Simulation summary

formula	space group	case	measured	functional	remark	result
MnHfO3	R3c	-	-	PBE	-	largest atomic spin magnetic moment 4.369 μB
Sc3InN4	R-3m	+3.6% uniaxial strain along [1-100], other dimensions held	-	LAK	-	theoretical E_g 1.26 eV
PtNi3Ge4	P4/mmm	-	-	LAK	-	cell volume per atom 14.0 Å^3/atom
cinnabar-type CdTe	P3221	-	CdTe (phase not stated): band gap = 1.44 eV (300 K, direct; zincblende and wurtzite not distinguished)	PBE	-	theoretical E_g 0.00 eV
Sn3GeO4	Cm	at 2 GPa	-	rVV10	doubtful	lattice parameter b 4.676 Å; shortest Ge–neighbor distance in the first coordination shell 1.960 Å
Cd5HgS3Se3	Cm	-	-	PBEsol	-	cell volume per atom 26.6 Å^3/atom
Mg2Zn3O5	Imm2	-	-	rigid-ion Morse (force field)	-	cell volume per atom 11.8 Å^3/atom
FeBC	P-6m2	-	-	PBEsol	-	magnetic moment 0.90 μB per atom
rutile TiO2	P42/mnm	+2.4% uniaxial strain along [001]	-	GFN1-xTB (tight binding)	-	strain energy 3.869 meV atom⁻¹; σ_uniaxial (tensile > 0) 5.393 GPa
SnHf2SiO8	Pmmm	-	-	PBEsol	-	theoretical E_g 2.20 eV
Cd8SSe7	Pm	+6.75% shear strain between [100] and [001]	-	Stillinger-Weber (force field)	-	strain energy 11.62 meV atom⁻¹; τ 2.009 GPa
GaAlPSb	Pmm2	-	-	PBE+D3	-	E_f -0.29 eV atom⁻¹
Tl4VSnF12	P-3m1	-	-	MACE-MPA-0 (machine-learned potential)	-	cell volume per atom 18.0 Å^3/atom
WMo7	P2/m	-1.2% biaxial strain in the (100) plane	-	LDA	-	longest center-to-vertex distance in the W coordination polyhedron 2.737 Å; ε_⊥ (normal to the (100) plane) 1.321 %
InGa3Se4	P3m1	-	-	PBE+D3(BJ)	-	unit-cell edge length a 3.829 Å; lattice parameter c 16.18 Å; crystallographic density D_x 5.170 g/cm^3; mean nearest-neighbour (NN) spacing 2.514 Å
LuNbS6	-	nanosheet	-	PBEsol	-	unit-cell edge length a 3.436 Å; lattice parameter b 5.044 Å; mean nearest-neighbour (NN) spacing 2.310 Å; separation of the outermost nuclei along the surface normal 6.131 Å; shortest Nb–neighbor distance in the first coordination shell 2.491 Å; longest center-to-vertex distance in the Nb coordination polyhedron 2.639 Å
Al3InP4	P-43m	-0.5% uniaxial strain along [001]	-	PBEsol	-	strain energy 0.138 meV atom⁻¹; σ_uniaxial (tensile > 0) -0.371 GPa
CuIn4	I4/mmm	+1% uniaxial strain along [001]	-	PBE	-	cell volume per atom 23.7 Å^3/atom
greenockite (CdS)	-	+2.25% shear strain between [11-20] and [0001]	unstrained CdS (P63mc): hole mass = 0.8 m_e (300 K)	LDA	-	harmonic mean of the directional hole effective masses 0.296 m_0; strain energy 0.593 meV atom⁻¹; τ 0.354 GPa
GeScSbSe2Te2	I-4m2	+2.4% uniaxial strain along [001]	-	r2SCAN	-	strain energy 5.684 meV atom⁻¹; σ_uniaxial (tensile > 0) 2.630 GPa
CeSi	Pnma	-	band gap = 0 eV (FeB type, a metal, no gap)	PBE	-	theoretical E_g 0.00 eV
NaCa2LaTi4O12	P-42m	-	-	r2SCAN	doubtful: it includes the strain energy of another functional's geometry	E_f -3.38 eV atom⁻¹
Co2NiSi6	Immm	at 20 GPa	-	PET-OMAD-S (machine-learned potential)	-	cell volume per atom 11.5 Å^3/atom
Ni3Pd3Sn2	Pmm2	on the lattice of Ni3Cu3Sn2	-	optB88-vdW	-	theoretical E_g 0.00 eV
CdZn3F8	C2/m	-	-	GLLB-SC	-	average electron effective mass 0.50 m_0
SiC	P63/mmc	-	-	non-SCC DFTB (tight binding)	-	relative energy E_rel (reference: P63mc structure) 1118 meV atom⁻¹
Fe4Ni3	Immm	-2.4% biaxial strain in the (001) plane	-	MEAM (force field)	-	cell volume per atom 11.2 Å^3/atom
KCu3O2	R-3m	at 2.5 GPa	-	BLYP	-	harmonic mean of the directional hole effective masses 3.163 m_0
Pb3Cd2Se5	C2/m	-2% biaxial strain in the (001) plane	-	PBEsol	-	theoretical E_g 0.23 eV
Cd4SSeTe2	Pm	-	-	r2SCAN+rVV10	doubtful: it includes the strain energy of another functional's geometry	E_f -0.60 eV atom⁻¹
HfTi2NbSi8	Amm2	+1.5% biaxial strain in the (001) plane	-	r2SCAN+rVV10	-	electronic density of states near the Fermi level (within about 0.4 eV) 0.315 states/eV per atom
MnCl2	R-3m	on the lattice of CoCl2	-	PBE+U	-	largest atomic spin magnetic moment 4.648 μB